Computed values

amorphous mixed oxide of indium, gallium and zinc in the atomic proportions 5:1:6, O atom (bonded to 3 In and 1 Zn; to 3 In without the defect; 2.76 Å from the defect) at an O vacancy holding one H (charge -1; as H on metal; the missing O was bonded to 4 In; nearest metals In at 1.5 Å, In at 2.1 Å, In at 2.2 Å, In at 2.5 Å and Zn at 3.7 Å)
functional: r2SCAN
remark: not checked against measurements; a learned potential made the glass; it may ionize in a larger cell; metals trap two of the electrons, and in HSE06 such forms are almost never as stable as charge +1; without the cell's charged background, about 0.2 eV higher per unit of positive charge; with the core hole its sign may differ
O 1s binding energy shift in the initial-state approximation, relative to the O mean in the pristine film: -0.70 eV
ΔEB(O 1s, initial state) with respect to the same site in the defect-free cell: -0.33 eV

a-GaZnO (Ga:Zn = 1:5), O atom (neighbours Zn at 1.77 Å (which has 2 O), Zn at 1.91 Å (4 O), Zn at 1.92 Å (4 O); 3.07 Å from the defect) at an O vacancy (charge +2; the missing O was bonded to 1 Ga and 2 Zn; nearest metals Ga at 1.8 Å, Zn at 2.1 Å, Zn at 2.5 Å, Zn at 3.2 Å and Zn at 3.6 Å)
functional: r2SCAN
remark: not checked against measurements; a learned potential made the glass; without the cell's charged background, about 0.2 eV higher per unit of positive charge; with the core hole its sign may differ
O 1s binding energy shift in the initial-state approximation, relative to the O mean in the pristine film: -0.22 eV
ΔEB(O 1s, initial state) with respect to the same site in the defect-free cell: 0.64 eV

amorphous mixed oxide of indium, gallium and zinc in the atomic proportions 1:1:2, O atom (bonded to 1 Ga and 2 Zn; 2.71 Å from the defect) at an O vacancy with one H 3.1 Å away (charge -1; as H on metal; the missing O was bonded to 1 In, 1 Ga and 2 Zn; the metals nearest to the vacant site are In at 1.7 Å, In at 2.1 Å, Zn at 2.2 Å, Ga at 2.7 Å and Zn at 3.2 Å)
functional: r2SCAN
remark: not checked against measurements; a learned potential made the glass; metals trap two of the electrons, and in HSE06 such forms are almost never as stable as charge +1; includes a lasting rearrangement of the glass; without the cell's charged background, about 0.2 eV higher per unit of positive charge; with the core hole its sign may differ
O 1s binding energy shift in the initial-state approximation, relative to the O mean in the pristine film: -0.24 eV
ΔEB(O 1s, initial state) with respect to the same site in the defect-free cell: 0.43 eV

amorphous In-Ga oxide (In:Ga = 3:1), O atom (bonded to 4 In; 3.83 Å from the defect) at interstitial H (charge +1; as a hydroxyl; nearest metals In at 2.7 Å, In at 2.7 Å, In at 2.8 Å, Ga at 3.1 Å and In at 3.5 Å)
functional: r2SCAN
remark: not checked against measurements; a learned potential made the glass; without the cell's charged background, about 0.2 eV higher per unit of positive charge; with the core hole its sign may differ
O 1s binding energy shift in the initial-state approximation, relative to the O mean in the pristine film: 0.13 eV
ΔEB(O 1s, initial state) with respect to the same site in the defect-free cell: -0.01 eV

a-GaZnO (Ga:Zn = 5:1), O atom (bonded to 1 Ga and 2 Zn; to 2 Ga and 2 Zn without the defect; 2.20 Å from the defect) at an O vacancy holding two H (charge 0; as two H on metals; the missing O was bonded to 2 Ga and 1 Zn; nearest metals Ga at 1.7 Å, Ga at 1.9 Å, Zn at 2.0 Å, Ga at 3.0 Å and Ga at 3.2 Å)
functional: r2SCAN
remark: not checked against measurements; a learned potential made the glass; with the core hole its sign may differ
O 1s binding energy shift in the initial-state approximation, relative to the O mean in the pristine film: -0.77 eV
ΔEB(O 1s, initial state) with respect to the same site in the defect-free cell: -0.17 eV

a-InGaO (In:Ga = 1:2), O atom (bonded to 2 In and 2 Ga; 3.08 Å from the defect) at interstitial H (charge -1; as a hydroxyl; nearest metals Ga at 2.5 Å, Ga at 2.6 Å, In at 2.8 Å, In at 3.0 Å and In at 3.1 Å)
functional: r2SCAN
remark: not checked against measurements; a learned potential made the glass; metals trap two of the electrons, and in HSE06 such forms are almost never as stable as charge +1; includes a lasting rearrangement of the glass; without the cell's charged background, about 0.2 eV higher per unit of positive charge; with the core hole its sign may differ
O 1s binding energy shift in the initial-state approximation, relative to the O mean in the pristine film: -0.14 eV
ΔEB(O 1s, initial state) with respect to the same site in the defect-free cell: 0.21 eV

amorphous In-Ga-Zn oxide (In:Ga:Zn = 4:2:3), O atom (bonded to 2 In, 1 Ga and 1 Zn; 2.77 Å from the defect) at an O vacancy with one H 3.7 Å away (charge -1; as H on metal; the missing O was bonded to 1 In, 1 Ga and 2 Zn; the metals nearest to the vacant site are Zn at 1.6 Å, In at 2.0 Å, In at 2.2 Å, Zn at 2.3 Å and Ga at 3.0 Å)
functional: r2SCAN
remark: not checked against measurements; a learned potential made the glass; it may ionize in a larger cell; metals trap two of the electrons, and in HSE06 such forms are almost never as stable as charge +1; without the cell's charged background, about 0.2 eV higher per unit of positive charge; with the core hole its sign may differ
O 1s binding energy shift in the initial-state approximation, relative to the O mean in the pristine film: 0.22 eV
ΔEB(O 1s, initial state) with respect to the same site in the defect-free cell: -0.25 eV

amorphous mixed oxide of indium, gallium and zinc in the atomic proportions 3:1:1, O atom (bonded to 4 In; 3.57 Å from the defect) at an O vacancy (charge 0; the missing O was bonded to 4 In; nearest metals In at 1.9 Å, In at 2.3 Å, In at 2.6 Å, In at 2.6 Å and In at 2.8 Å)
functional: r2SCAN
remark: not checked against measurements; a learned potential made the glass; it may ionize in a larger cell; with the core hole its sign may differ
O 1s binding energy shift in the initial-state approximation, relative to the O mean in the pristine film: 0.16 eV
ΔEB(O 1s, initial state) with respect to the same site in the defect-free cell: -0.12 eV

a-GaZnO (Ga:Zn = 1:1), O atom (bonded to 1 Ga and 2 Zn; to 1 Ga and 3 Zn without the defect; 2.81 Å from the defect) at an O vacancy (charge 0; the missing O was bonded to 2 Ga and 1 Zn; nearest metals Zn at 1.4 Å, Ga at 1.7 Å, Ga at 3.0 Å, Ga at 3.1 Å and Ga at 3.4 Å)
functional: r2SCAN
remark: not checked against measurements; a learned potential made the glass; with the core hole its sign may differ
O 1s binding energy shift in the initial-state approximation, relative to the O mean in the pristine film: -0.44 eV
ΔEB(O 1s, initial state) with respect to the same site in the defect-free cell: -0.32 eV

a-InZnO (In:Zn = 5:1), O atom (neighbours Zn at 1.92 Å (which has 4 O), In at 2.05 Å (5 O), In at 2.12 Å (5 O); 2.47 Å from the defect) at an O vacancy (charge +2; the missing O was bonded to 3 In; nearest metals In at 2.2 Å, In at 2.4 Å, In at 2.7 Å, Zn at 2.9 Å and In at 3.4 Å)
functional: r2SCAN
remark: not checked against measurements; a learned potential made the glass; without the cell's charged background, about 0.2 eV higher per unit of positive charge; with the core hole its sign may differ
O 1s binding energy shift in the initial-state approximation, relative to the O mean in the pristine film: 0.36 eV
ΔEB(O 1s, initial state) with respect to the same site in the defect-free cell: 1.04 eV

amorphous In-Ga oxide (In:Ga = 2:1), O atom (bonded to 3 In and 1 Ga; 2.91 Å from the defect) at interstitial H (charge -1; as H on metal; nearest metals Ga at 1.7 Å, In at 1.9 Å, Ga at 3.0 Å, In at 3.2 Å and In at 3.4 Å)
functional: r2SCAN
remark: not checked against measurements; a learned potential made the glass; the structure isn't a minimum in HSE06; usually not the lowest form at this charge; without the cell's charged background, about 0.2 eV higher per unit of positive charge; with the core hole its sign may differ
O 1s binding energy shift in the initial-state approximation, relative to the O mean in the pristine film: 0.19 eV
ΔEB(O 1s, initial state) with respect to the same site in the defect-free cell: -0.17 eV

amorphous mixed oxide of indium, gallium and zinc in the atomic proportions 4:1:1, O atom (bonded to 4 In; 3.93 Å from the defect) at an O vacancy holding two H (charge 0; as two H on metals; the missing O was bonded to 4 In; nearest metals In at 2.1 Å, In at 2.2 Å, In at 2.3 Å, In at 2.4 Å and Ga at 3.2 Å)
functional: r2SCAN
remark: not checked against measurements; a learned potential made the glass; with the core hole its sign may differ
O 1s binding energy shift in the initial-state approximation, relative to the O mean in the pristine film: -0.12 eV
ΔEB(O 1s, initial state) with respect to the same site in the defect-free cell: -0.07 eV

amorphous InGaZnO4, O atom (bonded to 2 Ga and 2 Zn; 3.93 Å from the defect) at interstitial H (charge +1; as a hydroxyl; nearest metals In at 2.5 Å, Zn at 2.5 Å, Zn at 2.5 Å, Ga at 2.8 Å and Zn at 3.1 Å)
functional: r2SCAN
remark: not checked against measurements; a learned potential made the glass; without the cell's charged background, about 0.2 eV higher per unit of positive charge; with the core hole its sign may differ
O 1s binding energy shift in the initial-state approximation, relative to the O mean in the pristine film: 0.73 eV
ΔEB(O 1s, initial state) with respect to the same site in the defect-free cell: 0.14 eV

a-InZnO (In:Zn = 2:1), O atom (bonded to 3 In and 1 Zn; 3.23 Å from the defect) at an O vacancy holding two H (charge +2; as one H on metal and a hydroxyl; the missing O was bonded to 4 In; nearest metals In at 2.1 Å, In at 2.3 Å, In at 2.3 Å, In at 2.7 Å and Zn at 3.7 Å)
functional: r2SCAN
remark: not checked against measurements; a learned potential made the glass; without the cell's charged background, about 0.2 eV higher per unit of positive charge; with the core hole its sign may differ
O 1s binding energy shift in the initial-state approximation, relative to the O mean in the pristine film: 0.19 eV
ΔEB(O 1s, initial state) with respect to the same site in the defect-free cell: 0.10 eV

a-GaZnO (Ga:Zn = 2:1), O atom (bonded to 3 Ga; 3.22 Å from the defect) at an O vacancy (charge 0; the missing O was bonded to 3 Ga; nearest metals Ga at 1.6 Å, Ga at 1.7 Å, Zn at 3.4 Å, Zn at 3.4 Å and Ga at 3.5 Å)
functional: r2SCAN
remark: not checked against measurements; a learned potential made the glass; includes a lasting rearrangement of the glass; with the core hole its sign may differ
O 1s binding energy shift in the initial-state approximation, relative to the O mean in the pristine film: 0.35 eV
ΔEB(O 1s, initial state) with respect to the same site in the defect-free cell: -0.04 eV

a-InGaO (In:Ga = 1:1), O atom (bonded to 3 In and 1 Ga; to 2 In and 1 Ga without the defect; 3.65 Å from the defect) at an O vacancy (charge +2; the missing O was bonded to 3 In and 1 Ga; nearest metals In at 2.4 Å, In at 2.4 Å, Ga at 2.5 Å, In at 2.6 Å and Ga at 3.1 Å)
functional: r2SCAN
remark: not checked against measurements; a learned potential made the glass; includes a lasting rearrangement of the glass; without the cell's charged background, about 0.2 eV higher per unit of positive charge; with the core hole its sign may differ
O 1s binding energy shift in the initial-state approximation, relative to the O mean in the pristine film: 0.28 eV
ΔEB(O 1s, initial state) with respect to the same site in the defect-free cell: 0.61 eV

a-InZnO (In:Zn = 1:3), O atom (bonded to 3 In and 1 Zn; 3.72 Å from the defect) at an O vacancy (charge 0; the missing O was bonded to 1 In and 3 Zn; nearest metals In at 1.7 Å, Zn at 1.8 Å, Zn at 2.1 Å, Zn at 2.5 Å and In at 3.3 Å)
functional: r2SCAN
remark: not checked against measurements; a learned potential made the glass; it may ionize in a larger cell; with the core hole its sign may differ
O 1s binding energy shift in the initial-state approximation, relative to the O mean in the pristine film: -0.41 eV
ΔEB(O 1s, initial state) with respect to the same site in the defect-free cell: -0.05 eV

amorphous In-Ga-Zn oxide (In:Ga:Zn = 1:3:6), O atom (bonded to 2 Ga and 1 Zn; 3.78 Å from the defect) at an O vacancy (charge +2; the missing O was bonded to 2 Ga and 1 Zn; nearest metals Ga at 2.0 Å, Zn at 2.5 Å, Zn at 3.1 Å, Ga at 3.2 Å and Zn at 3.4 Å)
functional: r2SCAN
remark: not checked against measurements; a learned potential made the glass; includes a lasting rearrangement of the glass; without the cell's charged background, about 0.2 eV higher per unit of positive charge; with the core hole its sign may differ
O 1s binding energy shift in the initial-state approximation, relative to the O mean in the pristine film: 0.42 eV
ΔEB(O 1s, initial state) with respect to the same site in the defect-free cell: 0.56 eV

a-InGaO (In:Ga = 1:5), O atom (bonded to 1 In and 2 Ga; 2.77 Å from the defect) at an O vacancy (charge +2; the missing O was bonded to 1 In and 2 Ga; nearest metals Ga at 2.5 Å, In at 2.7 Å, In at 3.4 Å, Ga at 3.6 Å and Ga at 3.7 Å)
functional: r2SCAN
remark: not checked against measurements; a learned potential made the glass; includes a lasting rearrangement of the glass; without the cell's charged background, about 0.2 eV higher per unit of positive charge; with the core hole its sign may differ
O 1s binding energy shift in the initial-state approximation, relative to the O mean in the pristine film: -0.46 eV
ΔEB(O 1s, initial state) with respect to the same site in the defect-free cell: -0.27 eV

amorphous In2O3, O atom (bonded to 4 In; 2.58 Å from the defect) at an O vacancy (charge 0; the missing O was bonded to 4 In; nearest metals In at 1.8 Å, In at 1.9 Å, In at 2.2 Å, In at 2.9 Å and In at 3.5 Å)
functional: r2SCAN
remark: not checked against measurements; a learned potential made the glass; it may ionize in a larger cell; with the core hole its sign may differ
O 1s binding energy shift in the initial-state approximation, relative to the O mean in the pristine film: 0.25 eV
ΔEB(O 1s, initial state) with respect to the same site in the defect-free cell: 0.17 eV

amorphous mixed oxide of indium, gallium and zinc in the atomic proportions 2:3:1, O atom (bonded to 1 In, 2 Ga and 1 Zn; 2.80 Å from the defect) at an O vacancy holding one H (charge +1; as H on metal; the missing O was bonded to 2 In and 1 Ga; nearest metals Ga at 1.9 Å, In at 1.9 Å, In at 2.5 Å, Ga at 2.9 Å and Zn at 3.0 Å)
functional: r2SCAN
remark: not checked against measurements; a learned potential made the glass; without the cell's charged background, about 0.2 eV higher per unit of positive charge; with the core hole its sign may differ
O 1s binding energy shift in the initial-state approximation, relative to the O mean in the pristine film: 1.22 eV
ΔEB(O 1s, initial state) with respect to the same site in the defect-free cell: 0.17 eV

amorphous mixed oxide of indium, gallium and zinc in the atomic proportions 3:1:2, O atom (bonded to 1 In, 1 Ga and 2 Zn; 3.05 Å from the defect) at an O vacancy holding one H (charge +1; as H on metal; the missing O was bonded to 1 In and 2 Zn; nearest metals Zn at 1.9 Å, Zn at 2.0 Å, In at 2.1 Å, In at 3.3 Å and Ga at 3.4 Å)
functional: r2SCAN
remark: not checked against measurements; a learned potential made the glass; without the cell's charged background, about 0.2 eV higher per unit of positive charge; with the core hole its sign may differ
O 1s binding energy shift in the initial-state approximation, relative to the O mean in the pristine film: 0.63 eV
ΔEB(O 1s, initial state) with respect to the same site in the defect-free cell: 0.24 eV

a-InZnO (In:Zn = 1:2), O atom (neighbours Zn at 1.94 Å (which has 4 O), Zn at 1.97 Å (4 O), Zn at 2.00 Å (4 O), In at 2.19 Å (4 O); 3.15 Å from the defect) at an O vacancy (charge 0; the missing O was bonded to 1 In and 3 Zn; nearest metals Zn at 1.6 Å, In at 1.6 Å, Zn at 2.2 Å, Zn at 2.8 Å and In at 3.3 Å)
functional: r2SCAN
remark: not checked against measurements; a learned potential made the glass; it may ionize in a larger cell; with the core hole its sign may differ
O 1s binding energy shift in the initial-state approximation, relative to the O mean in the pristine film: -0.08 eV
ΔEB(O 1s, initial state) with respect to the same site in the defect-free cell: -0.54 eV

amorphous In-Ga-Zn oxide (In:Ga:Zn = 2:1:3), O atom (bonded to 1 In and 2 Ga; 3.08 Å from the defect) at an O vacancy (charge +2; the missing O was bonded to 1 In, 1 Ga and 2 Zn; nearest metals Zn at 2.2 Å, Ga at 2.3 Å, Zn at 2.4 Å, In at 2.6 Å and Zn at 3.4 Å)
functional: r2SCAN
remark: not checked against measurements; a learned potential made the glass; without the cell's charged background, about 0.2 eV higher per unit of positive charge; with the core hole its sign may differ
O 1s binding energy shift in the initial-state approximation, relative to the O mean in the pristine film: 0.73 eV
ΔEB(O 1s, initial state) with respect to the same site in the defect-free cell: 0.63 eV